## Co1 Fe1 Ni2 (space group Pmm2, orthorhombic), under biaxial strain of -3% in the (001) plane
PET-OMat-S (machine-learned potential) results
volume: 11 Å³ per atom

## ordered Ta$_{0.5}$Nb$_{0.5}$RuCo (space group Imm2, orthorhombic)
DFT-PBEsol results
volume: 14 Å³ per atom